Computed values

We ran r2SCAN on orthorhombic TiGe [Pnma, orthorhombic] and found that its ρ is 6.267 g cm⁻³, its average nearest-neighbour interatomic distance is 2.571 Å, its a is 6.690 Å, its unit-cell edge length b is 3.737 Å, its c is 5.108 Å and its average nearest-neighbor distance around Ge (CN = 9) is 2.658 Å. Experimentally, TiGe (orthorhombic, Pmm2) has a density of 5.86 g/cm³. When Zr2Fe [I4/mmm] is calculated with PBEsol, the ρ is 7.532 g cm⁻³, the average nearest-neighbour interatomic distance is 2.725 Å, the a is 3.181 Å, the c is 10.39 Å and the average nearest-neighbor distance around Zr (CN = 14) is 3.050 Å. We ran r2SCAN+D3(BJ) on orthorhombic W2HfVS8 [Pmm2, orthorhombic] (superlattice with a 1 + 1 repeat) and found that its ρ is 6.285 g cm⁻³, its average nearest-neighbour interatomic distance is 2.405 Å, its a is 3.245 Å, its unit-cell edge length b is 12.26 Å, its c is 5.667 Å and its average nearest-neighbor distance around V (CN = 6) is 2.375 Å. When monoclinic Ag2InGaO4 [P2/c, monoclinic] (superlattice with a 2 + 2 repeat) is calculated with HSE06, the ρ is 7.192 g cm⁻³, the average nearest-neighbour interatomic distance is 2.053 Å, the a is 6.502 Å, the unit-cell edge length b is 6.324 Å, the c is 5.430 Å and the angle between the a and c axes of the conventional cell is 106.2 degrees. When orthorhombic Ag2AlGaS4 [P2221, orthorhombic] (superlattice with a 2 + 2 repeat) is calculated with HSE06, the ρ is 4.250 g cm⁻³, the average nearest-neighbour interatomic distance is 2.344 Å, the a is 5.751 Å, the unit-cell edge length b is 10.41 Å, the c is 5.753 Å and the average nearest-neighbor distance around Al (CN = 4) is 2.259 Å. We ran r2SCAN on orthorhombic PdPbSe [Pca21, orthorhombic] and found that its ρ is 9.690 g cm⁻³, its average nearest-neighbour interatomic distance is 2.627 Å, its a is 6.499 Å, its unit-cell edge length b is 6.344 Å, its c is 6.527 Å and its average nearest-neighbor distance around Se (CN = 4) is 2.643 Å. When hexagonal GdAlGa [P6/mmm, hexagonal] (superlattice with a 1 + 1 repeat) is calculated with PBEsol, the ρ is 6.891 g cm⁻³, the average nearest-neighbour interatomic distance is 2.755 Å, the a is 4.455 Å, the c is 7.119 Å, the average nearest-neighbor distance around Al (CN = 3) is 2.572 Å and the average nearest-neighbor distance around Ga (CN = 3) is 2.572 Å. When rhombohedral MgCdGe2P4 [R3m, rhombohedral] (superlattice with a 1 + 1 repeat) is calculated with r2SCAN, the ρ is 3.695 g cm⁻³, the average nearest-neighbour interatomic distance is 2.350 Å, the a is 3.994 Å, the c is 39.60 Å, the average nearest-neighbor distance around Mg (CN = 4) is 2.479 Å and the average nearest-neighbor distance around Cd (CN = 4) is 2.500 Å. We ran r2SCAN on scheelite-type calcium selenate and found that its ρ is 4.068 g cm⁻³, its average nearest-neighbour interatomic distance is 1.788 Å, its a is 5.069 Å, its c is 11.63 Å and its average nearest-neighbor distance around Se (CN = 4) is 1.656 Å. In the lab, it shows a density of 3.93 g/cm³ (tetragonal) and a = 5.047, c = 11.664 Å (tetragonal). When inverse Heusler Mn2CoSi is calculated with PBEsol, the ρ is 7.657 g cm⁻³, the average nearest-neighbour interatomic distance is 2.402 Å, the a is 5.548 Å and the average nearest-neighbor distance around Si (CN = 8) is 2.402 Å. When tetragonal Ca2Pb2AsP [P4mm, tetragonal] is calculated with r2SCAN, the ρ is 5.901 g cm⁻³, the average nearest-neighbour interatomic distance is 2.710 Å, the a is 4.281 Å, the c is 9.218 Å and the mean shortest distance from Pb to any other atom is 2.606 Å. We ran r2SCAN on trigonal ZnSnTe2 [P-3m1, trigonal] (superlattice with a 3 + 3 repeat) and found that its ρ is 6.607 g cm⁻³, its average nearest-neighbour interatomic distance is 2.995 Å, its a is 4.259 Å, its c is 21.08 Å, its average nearest-neighbor distance around Sn (CN = 6) is 3.121 Å and its average nearest-neighbor distance around Zn (CN = 6) is 2.930 Å. When Hf2Zr2RuRh3 [Cm] (2 + 2 superlattice) is calculated with r2SCAN, the ρ is 11.15 g cm⁻³, the average nearest-neighbour interatomic distance is 2.703 Å, the a is 19.60 Å, the unit-cell edge length b is 3.248 Å, the c is 8.880 Å and the angle between the a and c axes of the conventional cell is 90.00 degrees. When rhombohedral ZrMnZn3Hg [R3m, rhombohedral] is calculated with PBEsol, the ρ is 9.526 g cm⁻³, the average nearest-neighbour interatomic distance is 2.656 Å, the a is 5.018 Å, the c is 13.02 Å and the average nearest-neighbor distance around Hg (CN = 6) is 2.609 Å. When orthorhombic Pb3SnSe2S2 [Pmm2, orthorhombic] (superlattice with a 1 + 1 repeat) is calculated with r2SCAN, the ρ is 7.159 g cm⁻³, the average nearest-neighbour interatomic distance is 2.860 Å, the a is 4.271 Å, the unit-cell edge length b is 8.540 Å, the c is 6.121 Å and the average nearest-neighbor distance around S (CN = 6) is 3.035 Å. When tetragonal Pt4CoNi [P4/mmm, tetragonal] (superlattice with a 1 + 1 repeat) is calculated with PBEsol, the ρ is 18.27 g cm⁻³, the average nearest-neighbour interatomic distance is 2.593 Å, the a is 2.707 Å, the c is 11.14 Å, the average nearest-neighbor distance around Ni (CN = 12) is 2.628 Å and the average nearest-neighbor distance around Co (CN = 12) is 2.635 Å. We ran PBEsol on hexagonal FeNiGe2 [P6/mmm, hexagonal] (superlattice with a 1 + 1 repeat) and found that its ρ is 7.796 g cm⁻³, its average nearest-neighbour interatomic distance is 2.438 Å, its a is 4.926 Å, its c is 7.901 Å, its average nearest-neighbor distance around Fe (CN = 10) is 2.452 Å and its average nearest-neighbor distance around Ni (CN = 10) is 2.451 Å. When trigonal MnSeS [P3m1, trigonal] (superlattice with a 1 + 1 repeat) is calculated with r2SCAN+rVV10, the ρ is 4.719 g cm⁻³, the average nearest-neighbour interatomic distance is 2.395 Å, the a is 3.468 Å, the c is 5.606 Å, the average nearest-neighbor distance around S (CN = 3) is 2.356 Å and the average nearest-neighbor distance around Se (CN = 3) is 2.472 Å. When trigonal FeNi2 [P-3m1, trigonal] is calculated with PBEsol, the ρ is 9.026 g cm⁻³, the average nearest-neighbour interatomic distance is 2.464 Å, the a is 2.464 Å, the c is 6.061 Å and the average nearest-neighbor distance around Fe (CN = 12) is 2.465 Å. In experiments on FeNi2 (awaruite, Pm-3m), the density is 8.1 g/cm³ (natural mineral, specific gravity, minor Co, S and SiO2). When monoclinic Ge2BiAsSe2 [Cm, monoclinic] (superlattice with a 1 + 1 repeat) is calculated with r2SCAN+D3(BJ), the ρ is 6.044 g cm⁻³, the average nearest-neighbour interatomic distance is 2.468 Å, the a is 11.49 Å, the unit-cell edge length b is 4.039 Å, the c is 6.954 Å and the angle between the a and c axes of the conventional cell is 91.55 degrees. We ran PBEsol on tetragonal Mn4FeCoGe2 [P-4m2, tetragonal] (superlattice with a 2 + 2 repeat) (remark: doubtful) and found that its ρ is 8.864 g cm⁻³, its average nearest-neighbour interatomic distance is 2.439 Å, its a is 3.988 Å, its c is 11.30 Å, its average nearest-neighbor distance around Co (CN = 8) is 2.449 Å and its average nearest-neighbor distance around Fe (CN = 8) is 2.439 Å. We ran r2SCAN on InGaAs2 [P3m1] (1 + 1 superlattice) and found that its ρ is 5.421 g cm⁻³, its average nearest-neighbour interatomic distance is 2.506 Å, its a is 4.151 Å, its c is 6.864 Å, its average nearest-neighbor distance around In (CN = 4) is 2.605 Å and its average nearest-neighbor distance around Ga (CN = 4) is 2.503 Å. We ran r2SCAN on trigonal InIr5 [P-3m1, trigonal] and found that its ρ is 19.72 g cm⁻³, its average nearest-neighbour interatomic distance is 2.730 Å, its a is 2.792 Å, its c is 13.42 Å and its average nearest-neighbor distance around Ir (CN = 12) is 2.767 Å. We ran r2SCAN on monoclinic In2Ga2AsPSb2 [P2, monoclinic] (superlattice with a 1 + 1 repeat) and found that its ρ is 5.343 g cm⁻³, its average nearest-neighbour interatomic distance is 2.543 Å, its a is 6.040 Å, its unit-cell edge length b is 6.099 Å, its c is 6.062 Å and its angle between the a and c axes of the conventional cell is 90.21 degrees.